r²SCAN gives Tc8V6Nb17O16 (space group I4/mmm) a density ρ of 8.02 g/cm³, a decomposition energy (negative if stable) of 36 meV per atom, an energy of cohesion of 6.59 eV/atom and a DOS at the Fermi level of 0.39 per eV per atom.
r²SCAN predicts that In3AsP2 (space group Imm2) has a density ρ of 5.00 g/cm³, a decomposition energy (negative if stable) of 3 meV per atom and an energy of cohesion of 3.18 eV/atom.